{"compound": "interstitial H near the interface of amorphous Al2O3 on ZnO(11-20)", "system": "5.5 Å into the ZnO from interface 1, bonded to 1 O at charge +1, bonded to 3 Zn at charge -1", "method": "HSE06", "remark": "one site in one model; a metastable level; this method missed its lab check", "vertical charge transition level above the ZnO VBM (charge 0 → -1) [eV]": 3.01, "Franck-Condon relaxation energy in charge state -1 after the vertical transition from 0 [eV]": 0.95, "vertical charge transition level above the ZnO VBM (charge -1 → 0) [eV]": 1.18, "Franck-Condon relaxation energy in charge state 0 after the vertical transition from -1 [eV]": 0.88, "ΔQ between the relaxed geometries of charge states 0 and -1 [amu^½ Å]": 3.1}